DFT results

cation-first InAs/AlGaSb2 interface with AlGaSb2 under −1% strain by VASP (PBE) (remark: positive if it keeps its carrier in the second material) → valence band offset 0.372 eV, conduction band offset -1.01 eV
SiGe on Si at +1.5% strain, with Ga–Sb pairs by VASP (PBE) (remark: positive if it keeps its carrier in the second material) → valence band offset 0.263 eV, conduction band offset -0.267 eV
cation-first AlIn3As4/AlGaSb2 interface with AlGaSb2 under −0.5% strain by HSE06 with PBE spin-orbit shift and PBE potential alignment (remark: positive if it keeps its carrier in the second material) → valence band offset 0.468 eV, conduction band offset -0.657 eV
cation-first GaInAsSb/InAs interface with InAs under −0.5% strain by HSE06 with PBE spin-orbit shift and PBE potential alignment (remark: positive if it keeps its carrier in the second material) → valence band offset -0.328 eV, conduction band offset 0.174 eV
cation-first MgZnSe2/GaAs interface with GaAs under +0% strain by VASP (LAK) (remark: positive if it keeps its carrier in the second material) → valence band offset 1.66 eV, conduction band offset -0.241 eV
GaAs strained by +0.8% and capped with CdS, anion layer first by VASP (LAK) (remark: positive if it keeps its carrier in the second material) → valence band offset 0.924 eV, conduction band offset -0.242 eV
Ga2In2P3As on GaAs at −1% strain, cation first by HSE06 with PBE spin-orbit shift and PBE potential alignment (remark: positive if it keeps its carrier in the second material) → valence band offset 0.215 eV, conduction band offset -0.0403 eV
SiGe/Ge7Sn (−2% strain) with Si–Si pairs by our DFT code (r2SCAN) (remark: positive if it keeps its carrier in the second material) → valence band offset 0.357 eV, conduction band offset 0.191 eV
AlGaSb2 strained by +0.6% and capped with In4PAs3, anion layer first by VASP (LAK) (remark: positive if it keeps its carrier in the second material) → valence band offset 0.386 eV, conduction band offset -0.549 eV
cation-first Ga2In2AsSb3/InAs interface with InAs under +0% strain by VASP (PBE) (remark: positive if it keeps its carrier in the second material) → valence band offset -0.498 eV, conduction band offset 0.344 eV
cation-first CdS/GaIn3As4 interface with GaIn3As4 under +0% strain by HSE06 with PBE spin-orbit shift and PBE potential alignment (remark: positive if it keeps its carrier in the second material) → valence band offset 1.49 eV, conduction band offset 0.0707 eV
anion-first GaInAs2/Ga3InAs4 interface with Zn–S pairs and Ga3InAs4 under −1% strain by VASP (LAK) (remark: positive if it keeps its carrier in the second material) → valence band offset 0.488 eV, conduction band offset -0.674 eV
AlAs on InAs at −0.5% strain, cation first by our DFT code (PBE) (remark: positive if it keeps its carrier in the second material) → valence band offset 0.194 eV, conduction band offset 1.04 eV
AlGaP2/Si with a cation-terminated interface at +1.25% strain by our DFT code (r2SCAN) (remark: positive if it keeps its carrier in the second material) → valence band offset 1.15 eV, conduction band offset 0.0892 eV